At the rev-vdW-DF2//r2SCAN+rVV10 level, the ligand transfer F* + AlCl(CH3)2 → Cl* + AlF(CH3)2, which hands Cl to a top Zr atom (originally bonded to 5 F and 3 O; already with 2 Cl in place of as many F) on ZrO2(-111) (monoclinic, fluorinated surface, 18.0 F/nm²) (1.33 nm² cell) (remark: r2SCAN+rVV10 missed its lab check on barriers; the starting surface has a lower form; the surface is metastable, as it has a lower form) shows an activation energy from the adsorbed state of 0.76 eV, a relative energy of the transition state, with the separated reactants as zero of -0.41 eV and an E_a,rev (from the adsorbed products) of 0.39 eV.
At the HSE06 level, a Si atom (bonded to 3 Si at 2.35 to 2.42 Å; 0.0 Å from the defect's centre; 0.4 Å into the Si from the Si/SiO2 interface at the channel's lower face) at a Si dangling bond (backed by three Si) (charge -1; 0.4 Å into the Si from the Si/SiO2 interface at the channel's lower face) in a stack of ZrO2-on-SiO2 dielectric stack on the (001) surface of silicon (remark: one small model of the interface) shows an IAO partial charge on Si in the ground state of -0.34 e.